Computed values

Q: What does LAK on r2SCAN geometries give for a Zn atom (bonded to 4 O; 3.60 Å from the defect) at an O vacancy (charge 0; the missing O was bonded to 1 In and 3 Zn; nearest metals Zn at 1.6 Å, Zn at 2.1 Å, Zn at 2.3 Å, In at 2.6 Å and Zn at 3.3 Å) in non-crystalline In-Zn oxide of metal composition In:Zn = 1:5 (remark: such values missed their lab check; a learned potential made the glass)?
A: The quadrupole coupling C_Q of ⁶⁷Zn is 18.4 MHz.

Q: What does ωB97M-V//ωB97X-D3(BJ) give for gaseous MoO2Cl2(thf) (name: dichlorodioxo(tetrahydrofuran)molybdenum)?
A: The Mo 4d share of the extra electron's orbital in the fragmented anion is 60 %, the Cl 3p share of the extra electron's orbital in the fragmented anion is 17 %, the O 2p share of the extra electron's orbital in the fragmented anion is 16 %, the share of the extra electron's orbital in the fragmented anion that lies outside the free atoms' occupied shells is 5 % and the root-mean-square radius of the extra electron's orbital in the fragmented anion is 1.6 Å.

Task: estimate the r2SCAN result for Sn incorporated on the Al sublattice (Sn_Al) in rhombohedral lanthanum aluminum oxide (R-3c) (in its lowest form at each charge) (remark: rough, as the host's stress is far from linear; one charge would lose its carrier to a band; not checked against measurements).
Answer: pressure coefficient of the transition level's height above the valence band (+1/-1) 30 meV/GPa and pressure coefficient of the transition level's depth below the conduction band (+1/-1) -36 meV/GPa

Q: What does harmonic transition-state theory on optB88-vdW//rev-vdW-DF2 give for dissociation of adsorbed MoBr4 into MoBr3* and Br* on Si-terminated Mo5Si3(110) (remark: the same calculation in rev-vdW-DF2 missed its lab check on barriers; it probably has a faster way to split; no saddle was found on the path)?
A: The log10 of the forward rate constant in s⁻¹ (200 °C) is 8.5, the log10 of the forward rate constant in s⁻¹ (300 °C) is 9.3, the log10 of the forward rate constant in s⁻¹ (400 °C) is 9.9, the log10 of the backward rate constant in s⁻¹ (300 °C, per site at unit coverages) is -8.5 and the log10 of the reaction probability per collision from the gas (300 °C) is 0.0.

Q: What does transition-state theory on HSE06-D3(BJ)//r2SCAN+rVV10 give for the reaction O-H* + O-InEt2* → (O)2InEt* + C2H6 (later ligand exchange; following O-H* + InEt3 → O-InEt2* + C2H6; the grafted In is bonded to one O and one OH of the surface) on amorphous SiO2 with 4.1 OH per nm² (1.45 nm² cell) (remark: r2SCAN+rVV10 missed its lab check on barriers; one patch of a glass that a learned potential made)?
A: The log10 of the rate constant of crossing the barrier in s⁻¹ (100 °C) is -3.7, the log10 of the rate constant of crossing the barrier in s⁻¹ (200 °C) is -0.1, the log10 of the rate constant of crossing the barrier in s⁻¹ (300 °C) is 2.2 and the log10 of the rate constant of crossing the barrier in s⁻¹ (400 °C) is 3.9.

Task: estimate the PBE0-D3(BJ)/SMD//B3LYP-D4 result for the aqueous cleavage of the Si-O bond of SiF-O at a corner of the cube Si8O12, whose other corners bear H (a cluster model of SiO2) by HF with H3O⁺ (3 further explicit waters, etchant at 1 mol/L, its parts already together, associative path) (remark: this method missed its lab check).
Answer: Gibbs energy of the reactant complex relative to the separated reactants (25 °C) 30.9 kJ/mol, Gibbs energy of the first transition state relative to the separated reactants (Si-F forms and H transfer, 25 °C) 81.7 kJ/mol, Gibbs energy of the intermediate relative to the separated reactants (adduct, 25 °C) 70.2 kJ/mol, Gibbs energy of the second transition state relative to the separated reactants (Si-O breaks and H transfer, 25 °C) 69.1 kJ/mol and Gibbs energy of the product complex relative to the separated reactants (25 °C) 27.0 kJ/mol

Task: estimate the r2SCAN result for the In-Li pair (In_Ga–Li_Ga) in wurtzite gallium mononitride (charge -2, Cs symmetry, local vibrational mode: the 3rd highest of 9, mostly of atoms other than the defect's Li) (remark: may lie within the host's longitudinal optical band).
Answer: harmonic wavenumber 750 cm-1

Q: What does RPBE//r2SCAN+rVV10 give for the etch step (*N)2(*NH)GeF + HCl(g) → (*N)2GeClF···*NH2 (HCl adding across the Ge-N back bond (to *NH); Ge in place of the reacting Si atom) on β-Si3N4(0001) with 6.0 NH2 and 6.0 NH per nm² (1.50 nm² cell) (remark: not checked against measurements; a proton is already shared or passed in the adsorbed state)?
A: The adsorption energy before reaction (negative if bound) is -0.49 eV.